First-principles data

[r²SCAN] simple cubic Sb, at p = 4 GPa (remark: doubtful): density of states within about 0.2 eV of the Fermi level = 0.426 states/eV per atom
[GGA-PBEsol] TiZrGe (space group Cmcm), -1.2% biaxial strain in the (001) plane: density of states at the Fermi level = 1.224 states/eV per atom, energy relative to the unstrained cell = 4.623 meV/atom, mean in-plane stress, positive in tension = -3.375 GPa
[r²SCAN] LaCrTeO6 (space group P-31c), +2.25% uniaxial strain along [11-20], other dimensions held: largest spin moment on one atom = 2.838 μB, energy relative to the unstrained cell = 5.076 meV/atom, uniaxial stress, positive in tension = 5.750 GPa
[GGA-PBEsol] ordered ZnS0.8Se0.2 (space group R3m), at p = 3 GPa: lattice constant a = 3.779 Å, lattice constant c = 46.44 Å, density = 4.634 g/cm³, mean distance to the nearest neighbour = 2.303 Å, shortest distance from S to its first shell of neighbours = 2.286 Å, longest distance from S to its first shell of neighbours = 2.306 Å
[GGA-PBE] AgNi (space group R-3m): density = 9.615 g/cm³, mean distance to the nearest neighbour = 2.716 Å, lattice constant a = 2.744 Å, lattice constant c = 13.23 Å, mean distance from the Ni site to its 12 nearest neighbours = 2.730 Å
[revPBE] HfTaNbZrO8 (space group Cmm2), +3% uniaxial strain along [100] (remark: doubtful): density of states within about 0.4 eV of the Fermi level = 0.491 states/eV per atom
[r²SCAN] PdPtSi2 (space group Pmn21): longest distance from Si to its first shell of neighbours = 2.828 Å
[r²SCAN] WGeSi (space group Cm), +1.6% uniaxial strain along [001], other dimensions held: density of states within about 0.4 eV of the Fermi level = 0.162 states/eV per atom